First-principles data

| Compound | Space group | System | Theory | Remark | Result |
|---|---|---|---|---|---|
| CuRe$_{2}$Co$_{3}$Si$_{3}$ | Amm2 | - | r2SCAN meta-GGA | - | ρ 10.77 g/cm^3; average nearest-neighbour interatomic distance 2.289 Å; a-axis length 3.686 Å; b lattice parameter 10.23 Å; unit-cell parameter c 5.698 Å; average distance between Re and its 15 nearest neighbours 2.746 Å |
| Rh$_{3}$Al$_{4}$ | R$\bar{3}$m | neutral V$_\text{Rh}$ (11-fold site), Rh-rich case, periodic cell with 28 atoms | HSE06 hybrid DFT | doubtful: it includes the strain energy of another functional's geometry | formation energy 2.38 eV |